Calculated properties

With r2SCAN, we obtain for a Ga atom (bonded to 4 O at 1.80 to 1.93 Å) in underdense amorphous InGaZnO4 of density 5.53 g/cm³ (non-defective cell, melt-quench realization 4) (remark: such values missed their lab check; a learned potential made the glass) a ⁷¹Ga quadrupole coupling constant (C_Q) of 17.6 MHz and an asymmetry η_Q of the quadrupole coupling tensor of 0.51.